First-principles data

* amorphous InGaZnO4, Ga atom (bonded to 5 O; 2.67 Å from the defect) at interstitial H (charge -1; as a hydroxyl; nearest metals Ga at 2.6 Å, Ga at 2.7 Å, In at 2.9 Å, Ga at 3.0 Å and Ga at 3.4 Å): HSE06 on r2SCAN geometries (remark: such values missed their lab check; a learned potential made the glass; metals trap two of the electrons, and in HSE06 such forms are almost never as stable as charge +1; includes a lasting rearrangement of the glass; the sign means little, as η is near 1) ⁷¹Ga QCC (C_Q) -23.1 MHz
* a-InGaZnO (In:Ga:Zn = 3:2:1), Ga atom (bonded to 4 O; 3.58 Å from the defect) at interstitial H (charge -1; as H on metal; nearest metals In at 1.8 Å, In at 1.9 Å, Ga at 2.9 Å, Ga at 3.0 Å and Ga at 3.1 Å): r2SCAN (remark: such values missed their lab check; a learned potential made the glass; usually not the lowest form at this charge; includes a lasting rearrangement of the glass; the sign means little, as η is near 1) ⁷¹Ga QCC (C_Q) -20.2 MHz, electric-field-gradient (EFG) asymmetry η 0.98
* amorphous In-Ga-O with In:Ga = 1:5, Ga atom (bonded to 5 O at 1.85 to 2.07 Å), defect-free, melt-quenched sample 8: LAK on r2SCAN geometries (remark: such values missed their lab check; a learned potential made the glass) ⁷¹Ga QCC (C_Q) -14.5 MHz
* amorphous In-Ga oxide (In:Ga = 1:2), Ga atom (bonded to 4 O and 1 H; to 5 O without the defect; 1.75 Å from the defect) at an O vacancy holding one H (charge -1; as H on metal; the missing O was bonded to 1 In and 3 Ga; nearest metals Ga at 1.7 Å, Ga at 1.9 Å, Ga at 2.2 Å, In at 2.5 Å and Ga at 3.4 Å): HSE06 on r2SCAN geometries (remark: such values missed their lab check; a learned potential made the glass; it may ionize in a larger cell; metals trap two of the electrons, and in HSE06 such forms are almost never as stable as charge +1) ⁷¹Ga QCC (C_Q) -8.6 MHz
* amorphous Ga-Zn-O with Ga:Zn = 1:1, Ga atom (bonded to 5 O at 1.84 to 2.07 Å), defect-free, melt-quenched sample 3: r2SCAN with semicore states (remark: such values missed their lab check; a learned potential made the glass) ⁷¹Ga QCC (C_Q) 18.2 MHz
* amorphous Ga-Zn-O with Ga:Zn = 5:1, Ga atom (bonded to 4 O; 3.34 Å from the defect) at an O vacancy holding two H (charge 0; as two H on metals; the missing O was bonded to 2 Ga and 1 Zn; nearest metals Ga at 1.7 Å, Ga at 1.9 Å, Zn at 2.0 Å, Ga at 3.0 Å and Ga at 3.2 Å): LAK on r2SCAN geometries (remark: such values missed their lab check; a learned potential made the glass) ⁷¹Ga QCC (C_Q) 22.9 MHz
* a-InGaZnO (In:Ga:Zn = 1:2:1), Ga atom (bonded to 4 O; 3.33 Å from the defect) at an O vacancy holding one H (charge -1; as H on metal; the missing O was bonded to 1 In and 2 Zn; nearest metals Zn at 1.7 Å, Zn at 1.9 Å, In at 2.3 Å, Ga at 3.3 Å and Ga at 3.7 Å): r2SCAN (remark: such values missed their lab check; a learned potential made the glass; metals trap two of the electrons, and in HSE06 such forms are almost never as stable as charge +1) ⁷¹Ga QCC (C_Q) 16.3 MHz, electric-field-gradient (EFG) asymmetry η 0.81
* amorphous Ga2O3, Ga atom (with a share of the trapped electrons; neighbours O at 1.90 and 1.95 Å; H at 1.68 Å; nearest metal Ga at 2.47 Å; 1.2 Å from the defect) at an O vacancy with one H 2.4 Å away (charge -1; as H on metal; the missing O was bonded to 4 Ga; the metals nearest to the vacant site are Ga at 1.2 Å, Ga at 1.5 Å, Ga at 3.2 Å, Ga at 3.4 Å and Ga at 3.4 Å): LAK on r2SCAN geometries (remark: such values missed their lab check; a learned potential made the glass; metals trap two of the electrons) ⁷¹Ga QCC (C_Q) -26.7 MHz, electric-field-gradient (EFG) asymmetry η 0.77
* amorphous Ga-Zn-O with Ga:Zn = 2:1, Ga atom (bonded to 6 O; 3.63 Å from the defect) at an O vacancy (charge 0; the missing O was bonded to 2 Ga and 2 Zn; nearest metals Ga at 1.6 Å, Ga at 1.8 Å, Zn at 2.5 Å, Zn at 2.6 Å and Zn at 2.8 Å): HSE06 on r2SCAN geometries (remark: such values missed their lab check; a learned potential made the glass) ⁷¹Ga QCC (C_Q) 14.9 MHz
* amorphous Ga-Zn oxide (Ga:Zn = 1:2), Ga atom (bonded to 4 O at 1.80 to 1.88 Å) (the highest in coupling of 3 such), defect-free, quenched sample 4: r2SCAN with semicore states (remark: such values missed their lab check; a learned potential made the glass) ⁷¹Ga QCC (C_Q) 19.8 MHz
* amorphous In-Ga-O with In:Ga = 1:1, Ga atom (bonded to 5 O; 3.39 Å from the defect) at an O vacancy holding one H (charge +1; as H on metal; the missing O was bonded to 1 In and 2 Ga; nearest metals Ga at 1.6 Å, In at 2.2 Å, Ga at 2.8 Å, In at 3.4 Å and Ga at 3.6 Å): r2SCAN (remark: such values missed their lab check; a learned potential made the glass; includes a lasting rearrangement of the glass) ⁷¹Ga QCC (C_Q) 18.8 MHz, electric-field-gradient (EFG) asymmetry η 0.75
* amorphous In-Ga-Zn oxide (In:Ga:Zn = 2:3:1), Ga atom (bonded to 5 O; 3.22 Å from the defect) at interstitial H (charge -1; as a hydroxyl; nearest metals Ga at 2.5 Å, In at 2.7 Å, Ga at 2.9 Å, In at 2.9 Å and Ga at 3.1 Å): LAK on r2SCAN geometries (remark: such values missed their lab check; a learned potential made the glass; metals trap two of the electrons, and in HSE06 such forms are almost never as stable as charge +1) ⁷¹Ga QCC (C_Q) 14.0 MHz